Calculated properties

rhombohedral calcium hexafluoroplatinate (CaPtF6) in R-3; DFT (r2SCAN); volumetric mass density: 4.95 g/cm3; decomposition energy (negative if stable): -96 meV per atom; energy of cohesion: 4.22 eV/atom [expt.: density = 4.86 g/cm³ (LiSbF6 type, powder)]
Sn in Ge(001) (strain −1%, Δμ_Sb = −0.08 eV); r2SCAN; γ: 0.312 J/m²; potential for clearing: -0.817 eV; averaged surface stress: 0.104 N/m; distance to the nearest phase boundary: 0.74 eV; energy of the segregated relative to the unsegregated state: -0.207 eV
Ca2MgGa2 in P4/mbm; DFT (r2SCAN); volumetric mass density: 3.20 g/cm3; decomposition energy (negative if stable): 52 meV per atom; energy of cohesion: 2.71 eV/atom; total density of states (TDOS) at EF: 0.62 per eV per atom
rhombohedral Sc2CCl2 in R3m; r2SCAN+rVV10; volumetric mass density: 3.15 g/cm3; decomposition energy (negative if stable): 230 meV per atom; energy of cohesion: 5.40 eV/atom
cubic-phase BN containing 10^18.78 Be atoms/cm³ after growth at 900 °C with anion share 0; r2SCAN; log10 of the hole concentration in cm⁻³: 17.37; common logarithm of the compensating charge per cubic centimetre: 18.11; chemical potential excess over saturation: 1.21 eV
TiAs2-type hafnium diantimonide (101); DFT (r2SCAN); E_vac − EF: 4.83 eV
system of composition (HF)2(H2S); counterpoise-corrected MP2/CBS with CCSD(T) correction for pairs; three-body and higher-order share of the interaction energy: 18.3 %
10^20.11 cm⁻³ Ga-doped germanium grown at a temperature of 800 °C; r2SCAN; log10 of the hole concentration in cm⁻³: 20.11